Task: estimate the r2SCAN-D4/SMD//B3LYP-D4 result for neutral Si–N hydrolysis of SiF<sub>3</sub>-NHSiH<sub>3</sub> (Si3N4 cluster model) in water (+2 explicit H2O, pure H2O, associative) (remark: this method missed its lab check; the change with temperature is unreliable; ωB97M-V's Si-N barriers are far below those from measured etch rates).
Answer: log10 of the per-bond transition state theory rate in s⁻¹ at 80 °C in pure H2O 6.0 and log10 of the per-bond transition state theory rate in s⁻¹ at 160 °C in pure H2O 5.7

Q: What does r2SCAN give for an O atom (neighbours Ga at 1.86 Å (which has 4 O), Ga at 1.98 Å (5 O), In at 2.17 Å (6 O); 2.86 Å from the defect) at an O vacancy with one H 3.0 Å away (charge 0; as H on metal; the missing O was bonded to 3 Ga; the metals nearest to the vacant site are Ga at 1.6 Å, Ga at 1.8 Å, Ga at 2.2 Å, Ga at 3.5 Å and Ga at 3.5 Å) in indium gallium oxide (amorphous, 1 In per 5 Ga) (remark: a learned potential made the glass; this form is never the stable one in HSE06)?
A: The s-orbital spin population in the atom's PAW sphere is 0.007 electrons and the p-orbital spin population in the atom's PAW sphere is 0.096 electrons.

Task: estimate the HSE06 result for the Si<sub>Al</sub>–Si<sub>Al</sub> pair in theta-Al<sub>2</sub>O<sub>3</sub> (charge +1, spin 1/2, on the Al site with 4 O at a mean 1.77 Å and the Al site with 4 O at a mean 1.77 Å, about Cs symmetry, nucleus: O with 1 Si at 1.67 Å and 2 Al at 1.92 Å, 1.67 Å from the atom with the most spin, mean of 2 alike) (remark: this charge is never the stable one; the sign means little, as η is near 1).
Answer: nuclear quadrupole coupling constant of ¹⁷O -3.91 MHz and asymmetry parameter η 0.99

Q: What does r2SCAN+rVV10//rev-vdW-DF2 give for the surface reaction CH<sub>3</sub>CHCHN(CH<sub>3</sub>)CH<sub>3</sub>(a) → N(CH<sub>3</sub>)<sub>2</sub>(a) + CH<sub>3</sub>CHCH(a) on NiSi(010) terminated by both Ni and Si atoms (cell with b < a < c) (remark: the same calculation in rev-vdW-DF2 missed its lab check)?
A: The E<sub>a</sub> from the adsorbed reactant is 0.78 eV and the apparent activation energy relative to the gas-phase reactant is -1.60 eV.

Q: What does r2SCAN+rVV10 give for the reaction Ge2H5* + H* → GeH2* + GeH4(g) (elimination from an adsorbed fragment; the group's GeH3 leaves with the other site's H, and its Ge atom bonds to that site) at two bonded surface atoms (Si-Ge2H5 and Si-H) on otherwise saturated H/Si(110) surface (1.25 nm² surface cell)?
A: The change in outward dipole moment per cell from the pre-reaction to the post-reaction surface (any gaseous product removed) is 0.07 e Å.

Task: estimate the LDA result for polar o-HfO<sub>2</sub> co-doped on the cation sublattice with Ba (3.12%) and W (3.12%) (fully relaxed, single Hf<sub>30</sub>BaWO<sub>64</sub> SQS).
Answer: direction-averaged clamped-strain static permittivity 23.0, long-axis (a) static dielectric constant, strain-clamped 20.6, static dielectric constant along b at fixed strain 25.7 and static dielectric constant along the polar c axis at fixed strain 22.6

Q: What does PBEsol on HSE06 geometries give for the Mg<sub>Hf</sub>–Ti<sub>Hf</sub> pair in hafnium zirconium oxide HfZrO<sub>4</sub> (space group Pc, monoclinic) (polar orthorhombic phase, Hf and Zr in alternate (001) planes, charge -1, spin 1/2, about C1 symmetry, nucleus: Zr with 7 O at 2.03 to 2.29 Å, 2.29 Å from the atom with the most spin) (remark: this charge is never the stable one; the isotropic part lacks core polarization)?
A: The anisotropic component (A∥ − A<sub>iso</sub>)/2 of the ⁹¹Zr hyperfine tensor is 0.01 MHz.

Q: What does ωB97X-D3(BJ) give for the exchange reaction RhCl(CO)<sub>2</sub>(g) + Ga(CH<sub>3</sub>)<sub>3</sub>(g) → Rh(CH<sub>3</sub>)(CO)<sub>2</sub>(g) + Ga(CH<sub>3</sub>)<sub>2</sub>Cl(g)?
A: The entropy change of the reaction at 298 K and 1 bar is 7.3 J/(mol K) and the zero-point vibrational energy contribution to the heat of reaction is 0.0 kJ/mol.